With DFT (r2SCAN), we obtain for TiNb in No. 129 a states at the Fermi level of 1.31 per eV per atom.

With DFT (r2SCAN), we obtain for Ba$_4$CaAl$_5$Sn in No. 187 a states at the Fermi level of 0.22 per eV per atom.

Calculations on NbW$_7$ in No. 123 with DFT (r2SCAN) yield a states at the Fermi level of 0.32 per eV per atom.

With r²SCAN+rVV10, we obtain for Ba$_2$NiAs$_2$ in No. 12 a states at the Fermi level of 0.63 per eV per atom.